Q: What does r2SCAN+rVV10 give for MnCu2B4 (Immm) (remark: doubtful)?
A: The orbital moment of the most magnetic element is -0.010 μB.

Q: What does r2SCAN+rVV10 give for Ba5Mn5O13 (P4/m)?
A: The density of states within about 0.4 eV of the Fermi level is 0.103 states/eV per atom, the spin polarisation near the Fermi level is 99.21 % and the largest spin moment on one atom is 3.349 μB.

Q: What does SevenNet-0 (machine-learned potential) give for ordered NaBa0.5Sr0.25Ca0.25Bi (C2/m)?
A: The formation energy is -0.72 eV/atom.

Task: estimate the evGW0@PBEsol result for ZrMoWO8 (Cm) (+1.5% uniaxial strain along [010]).
Answer: calculated band gap 4.98 eV